Simulation summary

O vacancy with 2 added H atoms near the amorphous SiO$_{2}$/amorphous InGaZnO$_{4}$ interface (0.3 Å into the a-SiO$_{2}$ from interface 1) was studied in r2SCAN (remark: one site in one model; a nearby site is lower; a lower state of another sort isn't counted; not checked against measurements), where its E$_{B}$ (bound if positive) relative to 2 separate interstitial H atoms at 4.1 Å in a-SiO$_{2}$, for E$_{F}$ = E$_{CBM}$(a-InGaZnO$_{4}$) equals 2.35 eV.